With DFT (r2SCAN), we obtain for TaWCo4 (space group P-3m1) an a-axis lattice constant of 4.667 Å, a c of 7.645 Å, a density ρ of 13.83 g/cc and a mean NN distance of 2.447 Å.

With vdW-DF-cx, we obtain for YCoGa5 (space group P4/mmm) (+1.5% biaxial strain in the (001) plane) a DOS within ~0.2 eV of E_F of 0.287 states/eV per atom.